Task: estimate the PBEsol on HSE06 geometries result for v_O-Nb_Zr in monoclinic ZrO2 (charge 0, spin 1/2, on the O site with 4 Zr at a mean 2.21 Å, about C1 symmetry, nucleus: Zr with 6 O at 2.04 to 2.25 Å, 3.46 Å from the atom with the most spin) (remark: hardly checked against measurements for such a metal; the isotropic part lacks core polarization).
Answer: ⁹¹Zr anisotropic hyperfine coupling constant b (A∥ = a + 2b) -1.45 MHz

Q: What does PBEsol on HSE06 geometries give for F on O's site next to F on O's site in HfZrO4 (Pc) (polar orthorhombic phase, Hf and Zr in alternate (001) planes, charge +1, spin 1/2, on the O site with 1 Hf and 2 Zr at a mean 2.11 Å and the O site with 2 Hf and 1 Zr at a mean 2.11 Å, about C1 symmetry, nucleus: Zr with 5 O at 2.13 to 2.22 Å and 2 F at 2.18 to 2.33 Å, with the most spin) (remark: hardly checked against measurements for such a metal; this charge is never the stable one; the orbital term is left out, and may be large; the isotropic part lacks core polarization)?
A: The ⁹¹Zr anisotropic hyperfine coupling constant b (A∥ = a + 2b) is -17.1 MHz.